Calculated properties

formula, system, functional, remark, bulk energy change from the unstrained monoclinic (P21/c) phase to the parent crystal at the slab's strain [meV per cation]
a free-standing (100) film of 6 cation layers cut from antipolar orthorhombic (Pbca) HfO2, "indexed on a 10.0 × 5.2 × 5.0 Å cell, at -3% biaxial strain, bare", r2SCAN on r2SCAN+rVV10 geometries, not checked against measurements, 144.5